Computed values

- reaction H2* → 2 H* on Ru/Si-terminated CsCl-type RuSi(110) precovered with 14.4 H per nm², 0.97 nm² cell: rev-vdW-DF2 (remark: getting through the layer probably has a higher barrier) transition-state H–H bond length for the bond being broken 1.25 Å, ν_imag of the transition state (magnitude, slab frozen) 749 cm^-1, net charge on the adsorbate at the saddle point (Bader partitioning) -0.12 e, ZPE(TS) − ZPE(reactant state) 0.02 eV